Compound	System	Theory	Remark	E_ads of the molecule (negative = bound) [eV]
amorphous HfO2 surface with an OH density of 6.7 nm⁻²	tricarbonyl(trimethylenemethane)ruthenium adsorbed on a full inhibitor layer of trimethoxy(propyl)silane (bound by Si(nPr)(OMe)3 + H* → SiC5H13O2* + CH4O; 2.5 per nm²), less one molecule per cell,, 1.19 nm² cell	ωB97M-V//r2SCAN+rVV10	not checked against measurements; one patch of a glass that a learned potential made	-0.73
amorphous Al2O3 surface with an OH density of 7.2 nm⁻²	Mo(C6H6)2 adsorbed on a full inhibitor layer of bis(dimethylamino)dimethylsilane (bound by SiMe2(NMe2)2 + H* → SiC4H12N* + C2H7N; 1.8 per nm²), less one molecule per cell,, 1.11 nm² cell	rev-vdW-DF2//r2SCAN+rVV10	not checked against measurements; a structure isn't fully relaxed; one patch of a glass that a learned potential made; the slab has a lower form	-0.91
bare (111) face of copper	tricarbonyl(trimethylenemethane)ruthenium adsorbed on a full inhibitor layer of CF3COOH (bound by CF3COOH → C2O2F3* + ½ H2; 6.1 per nm²), less one molecule per cell,, 1.48 nm² cell	r2SCAN+rVV10	not checked against measurements	-0.67
bare (0001) face of ruthenium	MoO2Cl2 adsorbed on a full inhibitor layer of trimethoxy(propyl)silane (bound by Si(nPr)(OMe)3 → SiC6H15O3* + ½ H2; 1.9 per nm²), 1.57 nm² cell	optB88-vdW//r2SCAN+rVV10	not checked against measurements; it binds more strongly between the inhibitors; the adsorbed precursor is ionized, so this holds only at about one per cell	-1.02
bare W(110)	Mo(C6H6)2 adsorbed on a full inhibitor layer of acetylacetone (enol) (bound by Hacac → C5H7O2* + ½ H2; 2.7 per nm²), less one molecule per cell,, 1.48 nm² cell	r2SCAN+rVV10	not checked against measurements; a structure isn't fully relaxed	-1.97
dried a-SiO2 with strained, exposed Si sites and 1.4 free OH/nm²	SiCl4 adsorbed, 1.45 nm² cell	HSE06-D3(BJ)//r2SCAN+rVV10	not checked against measurements; one patch of a glass that a learned potential made; the slab has a lower form	-0.71
β-Si3N4(0001) surface with OH and NH densities of 6.0 and 6.0 nm⁻², respectively	tricarbonyl(trimethylenemethane)ruthenium adsorbed, 1.50 nm² cell	rev-vdW-DF2//r2SCAN+rVV10	not checked against measurements; the slab has a lower form	-0.50
clean (100) surface of TiN	dichlorobis(cyclopentadienyl)hafnium adsorbed, 1.16 nm² cell	RPBE//r2SCAN+rVV10	not checked against measurements	0.22
bare (110) face of molybdenum	(dimethylamino)dimethyl(3,3,3-trifluoropropyl)silane adsorbed, 1.12 nm² cell	RPBE//r2SCAN+rVV10	not checked against measurements	0.70
amorphous MoO3 slab with a surface OH density of 4.1 per nm², modeling the native oxide on molybdenum	MoCl5 adsorbed on a full inhibitor layer of ethanol (bound by EtOH + OH* → C2H5O* + H2O; 3.4 per nm²), less one molecule per cell,, 1.46 nm² cell	HSE06-D3(BJ)//r2SCAN+rVV10	not checked against measurements; one patch of a glass that a learned potential made	-1.33
amorphous Ta2O5 surface with an OH density of 4.7 nm⁻²	MoO2Cl2 adsorbed on a full inhibitor layer of ethanol (bound by EtOH + OH* → C2H5O* + H2O; 4.7 per nm²), 1.27 nm² cell	HSE06-D3(BJ)//r2SCAN+rVV10	not checked against measurements; one patch of a glass that a learned potential made; the slab has a lower form	-0.93